Ca<sub>2</sub>CuFeO<sub>4</sub> [P4/mmm, no. 123] (+3.6% biaxial strain in the (001) plane) was studied in PBE+rVV10L, where its net spin moment equals 0.45 μB per atom.
Within PBEsol, RbBiF<sub>4</sub> [R-3m, no. 166] (remark: without LO-TO splitting) is found to have a maximum zone-center phonon frequency (no LO-TO splitting) of 421 cm⁻¹.
Within PBE0@PBE, ordered GeS<sub>0.75</sub>Se<sub>1.25</sub> [C2, no. 5] (+2% biaxial strain in the (001) plane, other dimensions held) is found to have a computed bandgap of 3.43 eV.
Within PBE+U, perovskite RbMnF<sub>3</sub> is found to have a maximum spin magnetic moment on a single atom of 4.635 Bohr magnetons.
Within PET-MAD-S 1.6 (machine-learned potential), LaYScAlO<sub>6</sub> [R3, no. 146] (+2.4% biaxial strain in the (10-10) plane, other dimensions held) is found to have a ΔE vs. the undeformed cell of 14.38 meV/atom and a direction-averaged in-plane stress σ<sub>ip</sub> (positive for tension) of 7.691 GPa.
Tl<sub>2</sub>Ga<sub>2</sub>SeTe<sub>3</sub> [Pmm2, no. 25] (at 4.5 GPa) was studied in PBEsol, where its lattice constant a equals 3.975 Å, its unit cell dimension b equals 5.853 Å, its c-axis length equals 8.476 Å, its density equals 8.504 g/cm3 and its avg. NN distance r<sub>NN</sub> equals 2.776 Å.
ordered In<sub>0.5</sub>Ga<sub>0.5</sub>N [Cm, no. 8] was studied in PBEsol, where its minimum first-shell distance around In equals 2.108 Å and its distance from In to its farthest first-shell neighbor equals 2.175 Å.
In<sub>6</sub>PSb<sub>5</sub> [P-4m2, no. 115] was studied in PET-OMat-S (machine-learned potential), where its average volume per atom equals 34.7 Å³ per atom.